Simulation summary

With r2SCAN, we obtain for the point defect Cl<sub>i</sub> in RuTi in Pm-3m (most stable site, Cl next to 2 Ru and 4 Ti) a Bader charge of Cl of -0.98 e and a Bader volume of Cl of 13.2 Å³.
Calculations on a Cl atom (bonded to 3 Co of the surface; one of 2 alike) of reacted AlMeCl2 (split into CH3Al (on Co) and 2 × Cl (on Co)) on bare Co(0001) surface (coverage 1.19 per nm²) with r2SCAN on r2SCAN+rVV10 geometries (remark: other products may be lower) yield a Bader charge of Cl (ground state) of -0.56 e, a Bader charge of Cl (with the core hole, counting its charge) of -0.05 e and an adsorbate's gain of Bader electrons with the core hole (which overstates the charge transfer) of 0.55.
With r2SCAN on r2SCAN+rVV10 geometries, we obtain for a surface Cl atom (bonded to Ti of the adsorbate; 2.8 Å above the adsorbate-free surface's top heavy atom) beside reacted TiI4 (split into ClI3Ti (with Cl from the slab, with no bond to the surface) and I (on Si)) on Si(100)-(2×1):Cl with Cl–Si–Si–Cl dimers (coverage 0.85 per nm²) (remark: other products may be lower) a Bader charge of Cl (ground state) of -0.52 e and a Bader charge of Cl (with the core hole, counting its charge) of 0.08 e.
Calculations on a Cl atom (in Cl3Si; bonded to Si, and to Zn of the surface; Cl-Si 2.17 Å, Cl-surface Zn 2.42 Å) of the adsorbed product of the step Si2Cl6 → SiCl3* + SiCl3* (SiCl3 = trichlorosilyl) on wurtzite (B4) ZnO with a bare (10-10) surface (coverage 0.75 per nm²) with r2SCAN on r2SCAN+rVV10 geometries (remark: the product may have lower forms) yield a Bader charge of Cl (ground state) of -0.70 e, a Bader charge of Cl (with the core hole, counting its charge) of -0.02 e and an adsorbate's gain of Bader electrons with the core hole (which overstates the charge transfer) of 0.27.